Task: estimate the hybrid DFT (HSE06) result for Mo2RhAl (P4/mmm).
Answer: computed band gap 0.00 eV

Task: estimate the DFT (r2SCAN) result for La4Hf3O12 (R-3).
Answer: energy of formation -3.89 eV per atom

Task: estimate the GAM result for the point defect $\mathrm{Lu_{Ta}}$ in theta-TaN (P$\bar{6}$m2, #187) (substitution level 1/18).
Answer: substitution energy 1.40 eV

Task: estimate the DFT (r2SCAN) result for Sn substituting for Bi in Ag4BiSb (F-43m) (1 in 4).
Answer: lattice constant a 7.972 Å, mean distance from the doped site to its 16 nearest neighbours 3.302 Å and change in volume per atom -0.644 %

Task: estimate the HSE06+D3 result for a sheet of PH4Br (P4/nmm) (3 layers).
Answer: electron affinity 3.22 eV

Q: What does HISS give for the (100) facet of Mn$_2$La$_3$N$_5$ (Immm, #71) (7.2 Å slab) (remark: not the ground state)?
A: The largest spin moment on one atom is 3.252 μB.

Q: What does DFT (PBEsol) give for the neutral point defect $\mathrm{V_{Zr}}$ (site 1 of 3) in Zr$_2$S$_3$ (R$\bar{3}$, #148) (40-atom supercell)?
A: The density of states within about 0.4 eV of the Fermi level is 0.402 states/eV per atom.

Q: What does hybrid DFT (HSE06) give for MoZnO$_4$ (C2/c, #15)?
A: The median energy of the optical transitions is 7.556 eV.

Task: estimate the r2SCAN+SOC result for the (001) facet of Ga$_4$IrCa (Pmma, #51) (6.9 Å slab).
Answer: density of states within about 0.2 eV of the Fermi level 0.718 states/eV per atom

Q: What does DFT (PBEsol) give for NbCrCa$_2$O$_6$ (P2$_1$/c, #14) (remark: not the ground state)?
A: The mean electron mass is 0.75 electron masses.

Q: What does DFT (r2SCAN) give for Cd2BiSbAs2O10 (P1)?
A: The density is 6.238 g/cm³, the mean distance to the nearest neighbour is 1.856 Å, the lattice constant a is 5.485 Å, the lattice constant b is 6.950 Å, the lattice constant c is 6.971 Å and the mean distance from Bi to its 5 nearest neighbours is 2.296 Å.

Q: What does r2SCAN+D3(BJ)-ATM give for the (001) facet of Al$_2$O$_3$ (P2$_1$/c, #14) (10.1 Å slab)?
A: The electron affinity is 4.55 eV.
Experimentally, Al2O3 (phase not stated) has an electron affinity of 1.35 eV.

Task: estimate the PET-MAD-S 1.6 (machine-learned potential) result for the (100) facet of HgCd$_2$SSe$_2$ (I$\bar{4}$m2, #119) (6.4 Å slab).
Answer: surface energy 0.37 J/m²

Task: estimate the DFT (r2SCAN) result for Fe substituting for Cu (site 1 of 2) in Cu3AsS4 (Pmn21) (1 in 12).
Answer: substitution energy 0.15 eV

Task: estimate the hybrid DFT (HSE06) result for a (101) film of TaAu (about 8 Å thick ({221} on the underlying cubic axes)).
Answer: work function 4.32 eV

Q: What does optB86b-vdW give for the (10$\bar{1}$1) facet of Cu$_2$Hf (P6/mmm, #191) (11.2 Å slab)?
A: The work function is 4.39 eV.